Computed values

crystal	case	functional	remark	electric quadrupole coupling constant C_Q of the O-17 nucleus [MHz]	electric-field-gradient (EFG) asymmetry η
a-InGaZnO4 at a low density of 5.24 g/cm³	O atom (bonded to 1 Ga and 3 Zn; 2.94 Å from the defect) at an O vacancy holding one H (charge +1; as H on metal; the missing O was bonded to 1 In, 1 Ga and 1 Zn; nearest metals Zn at 1.8 Å, In at 2.0 Å, Ga at 2.8 Å, Zn at 3.0 Å and Zn at 3.3 Å)	DFT (r2SCAN)	such values missed their lab check; a learned potential made the glass; the structure isn't a minimum in HSE06	3.05	0.39